Bi$_2$SrRa$_3$O$_9$ in P-3m1 | r²SCAN shifted to the HSE06 gap | n(0) 2.20 | ion-clamped dielectric constant 4.84 | refractive index at 589 nm 2.43 | optical anisotropy Δn in the long-wavelength limit 0.013 | 589 nm birefringence 0.079 | direct absorption onset at α = 1 μm⁻¹ 1.73 eV
TiPdTeO$_6$ in P-31c | r²SCAN shifted to the HSE06 gap | n(0) 2.27 | ion-clamped dielectric constant 5.15 | refractive index at 589 nm 2.40 | optical anisotropy Δn in the long-wavelength limit 0.077 | 589 nm birefringence 0.063 | Abbe value 11
CrF$_3$·2H$_2$O in P2$_1$/c | r²SCAN+U+rVV10 shifted to the HSE06 gap | n(0) 1.53 | ion-clamped dielectric constant 2.35 | refractive index at 589 nm 1.54 | optical anisotropy Δn in the long-wavelength limit 0.056 | 589 nm birefringence 0.057 | Abbe value 67
NpLaSrO$_6$ in P-31c | r²SCAN shifted to the HSE06 gap | n(0) 2.06 | ion-clamped dielectric constant 4.25 | refractive index at 589 nm 2.13 | optical anisotropy Δn in the long-wavelength limit 0.094 | 589 nm birefringence 0.100 | Abbe value 18
Ac$_2$PbBr$_2$ in R-3m | r²SCAN+rVV10 shifted to the HSE06 gap | n(0) 3.21 | ion-clamped dielectric constant 10.3 | refractive index at 589 nm 2.79 | optical anisotropy Δn in the long-wavelength limit 0.660 | 589 nm birefringence 0.924 | direct absorption onset at α = 1 μm⁻¹ 0.92 eV
InScMgCl$_6$ in P-31c | r²SCAN+rVV10 shifted to the HSE06 gap | n(0) 1.84 | ion-clamped dielectric constant 3.39 | refractive index at 589 nm 1.90 | optical anisotropy Δn in the long-wavelength limit 0.022 | 589 nm birefringence 0.030 | Abbe value 20
manganese disulphide (MnS$_2$) in C2/m | r²SCAN+rVV10 shifted to the HSE06 gap | n(0) 3.57 | ion-clamped dielectric constant 12.7 | refractive index at 589 nm 3.85 | optical anisotropy Δn in the long-wavelength limit 0.923 | 589 nm birefringence 1.120 | direct absorption onset at α = 1 μm⁻¹ 1.40 eV [experimental value: MnS2 (hauerite, Pa-3): refractive index 2.69 (single crystal, at 671 nm, lithium light); MnS2 (hauerite, pyrite type, Pa-3): electronic permittivity 6.139 (infrared spectrum)]
Li3Y2PuS6 in C2/m | r²SCAN shifted to the HSE06 gap | n(0) 2.26 | ion-clamped dielectric constant 5.10 | refractive index at 589 nm 2.36 | optical anisotropy Δn in the long-wavelength limit 0.132 | 589 nm birefringence 0.169 | direct absorption onset at α = 1 μm⁻¹ 2.72 eV
K₄ZnP₂ in R3̄m | r²SCAN+rVV10 shifted to the HSE06 gap | n(0) 2.19 | ion-clamped dielectric constant 4.82 | refractive index at 589 nm 2.53 | optical anisotropy Δn in the long-wavelength limit 0.468 | 589 nm birefringence 0.751 | direct absorption onset at α = 1 μm⁻¹ 2.47 eV
bloedite (Na$_2$Mg(SO$_4$)$_2$·4H$_2$O) | r²SCAN shifted to the HSE06 gap | n(0) 1.51 | ion-clamped dielectric constant 2.27 | refractive index at 589 nm 1.51 | optical anisotropy Δn in the long-wavelength limit 0.009 | 589 nm birefringence 0.009 | Abbe value 88 [experimental value: refractive index 1.486 (bloedite, at 589 nm), size of the birefringence 0.004 (bloedite, single crystal, at 589 nm)]
V$_4$ZnMgO$_{10}$ in Amm2 | r²SCAN+U shifted to the HSE06 gap | n(0) 1.94 | ion-clamped dielectric constant 3.78 | refractive index at 589 nm 1.99 | optical anisotropy Δn in the long-wavelength limit 0.214 | 589 nm birefringence 0.224 | Abbe value 27
Mn3TeO8 in Cmc21 | r²SCAN+U shifted to the HSE06 gap | n(0) 2.21 | ion-clamped dielectric constant 4.90 | refractive index at 589 nm 2.34 | optical anisotropy Δn in the long-wavelength limit 0.122 | 589 nm birefringence 0.133 | direct absorption onset at α = 1 μm⁻¹ 2.74 eV